Simulation summary

compound & space group & system & functional & result \\
\hline
orthorhombic MgSiN2 & Pna21 & +1.6% biaxial strain in the (001) plane & AM05 & relative permittivity ε$_{r}$ (electronic contribution, averaged over directions) 4.375; orientationally averaged refractive index in the long-wavelength limit 2.092 \\
CuAuAg$_{4}$ & No. 12 & - & DFT-HSE06 & average volume per atom 17 Å3/atom \\
Ti3W3Ge2Si & P-62m & - & MACE-MPA-0 (machine-learned potential) & lowest zone-center optical phonon frequency (negative if imaginary) 108.3 cm^-1 \\
lithium strontium orthosilicate (Li$_{2}$SrSiO$_{4}$) & No. 121 & - & SOGGA11 & average volume per atom 11 Å3/atom \\